Formula & Space group & Method & Result \\
\hline
BaPtSb & P$\bar{6}$m2 & r²SCAN+rVV10 & density 8.55 g/cm³; energy above competing phases -53 meV/atom; cohesive energy 4.76 eV/atom; states at Fermi level 0.61 per eV per atom \\
TaMn$_{11}$Ga$_{3}$Sn & Pm$\bar{3}$m & r²SCAN & shear modulus 45 GPa; Young's modulus 118 GPa \\
CdZnSi$_{2}$P$_{4}$ & I$\bar{4}$ & r²SCAN+rVV10 & shear modulus 50 GPa; Young's modulus 126 GPa \\
TaCuSi & P$\bar{6}$2m & Meep, on r²SCAN & contrast of the mask's dense lines 96.1 %; mask's difference in best focus between two pitches 5.4 nm \\